Simulation summary

Task: estimate the ωB97M-V without VV10//ωB97X-D3(BJ) result for gaseous AlMe3(PH3) (name: trimethyl(phosphine)aluminium).
Answer: μ<sub>tot</sub> 3.50 D

Q: What does scalar-relativistic r2SCAN give for an isolated pair of neutral As and Br atoms (lowest electronic state found, positive if the Br end is positive)?
A: The μ(R = 0.25 Å) is -0.57 D, the μ(R = 0.3 Å) is 2.25 D, the μ(R = 0.35 Å) is 1.99 D, the μ(R = 0.4 Å) is 1.57 D, the μ(R = 0.45 Å) is 0.71 D and the μ(R = 0.5 Å) is 0.47 D.

Task: estimate the PBE0-D3(BJ) result for gaseous SiCl3(NHiPr).
Answer: molecular dipole 2.78 D, HOMO level -7.57 eV, calculated ε<sub>LUMO</sub> − ε<sub>HOMO</sub> 7.15 eV, zero-point vibrational energy 306.3 kJ mol⁻¹, S°(298 K) 442 J/(mol K) and harmonic frequency of the strongest IR band 584 cm⁻¹

Q: What does ωB97M-V without VV10//ωB97X-D3(BJ) give for gaseous Pt(CO)4 (name: tetracarbonylplatinum)?
A: The μ<sub>tot</sub> is 0.00 D.

Q: What does ωB97M-V without VV10//ωB97X-D3(BJ) give for gaseous SiF(OMe)3 (name: fluorotrimethoxysilane)?
A: The μ<sub>tot</sub> is 0.20 D.

Task: estimate the ωB97M-V without VV10//ωB97X-D3(BJ) result for gaseous B(CH2Ph)Cl2 (name: (benzyl)dichloroborane).
Answer: μ<sub>tot</sub> 1.28 D

Task: estimate the ωB97M-V without VV10//ωB97X-D3(BJ) result for gaseous AuF3 (name: gold trifluoride).
Answer: μ<sub>tot</sub> 2.31 D

Q: What does ωB97M-V without VV10//ωB97X-D3(BJ) give for gaseous HfCp (name: (cyclopentadienyl)hafnium)?
A: The μ<sub>tot</sub> is 1.32 D.

Task: estimate the ωB97M-V without VV10//ωB97X-D3(BJ) result for gaseous TeOCl (name: chlorooxotellurium).
Answer: μ<sub>tot</sub> 3.33 D

Q: What does ωB97M-V without VV10//ωB97X-D3(BJ) give for gaseous NiCl2(OMe2) (name: dichloro(dimethyl ether)nickel)?
A: The μ<sub>tot</sub> is 5.42 D.

Q: What does ωB97M-V without VV10//ωB97X-D3(BJ) give for gaseous SnH3Me (name: trihydrido(methyl)tin)?
A: The μ<sub>tot</sub> is 0.74 D.

Q: What does PBE0-D3(BJ) give for gaseous CoCl2(OMe2)?
A: The molecular dipole is 5.77 D, the HOMO level is -7.70 eV, the calculated ε<sub>LUMO</sub> − ε<sub>HOMO</sub> is 4.92 eV, the zero-point vibrational energy is 221.3 kJ mol⁻¹, the S°(298 K) is 426 J/(mol K) and the harmonic frequency of the strongest IR band is 452 cm⁻¹.

Q: What does rev-vdW-DF2 give for gaseous AlC3H11OSi, the monomer of Al2(OSiMe3)2H4 (from the crystal with space group C2/c, 2 formula units per primitive cell)?
A: The total dipole moment μ<sub>tot</sub> is 0.53 D.

Q: What does scalar-relativistic r2SCAN give for an isolated pair of neutral Te and Pb atoms (lowest electronic state found, positive if the Pb end is positive)?
A: The μ(R = 0.4 Å) is -1.83 D, the μ(R = 0.45 Å) is 0.63 D, the μ(R = 0.5 Å) is 3.06 D, the μ(R = 0.6 Å) is -0.16 D, the μ(R = 0.7 Å) is -0.66 D and the μ(R = 0.8 Å) is 0.90 D.

Q: What does ωB97M-V without VV10//ωB97X-D3(BJ) give for gaseous EtNH2 (name: ethylamine)?
A: The μ<sub>tot</sub> is 1.34 D and the electronic contribution to the mean static polarizability is 5.68 Å^3.

Task: estimate the ωB97M-V without VV10//ωB97X-D3(BJ) result for gaseous LuI (name: lutetium monoiodide).
Answer: μ<sub>tot</sub> 2.73 D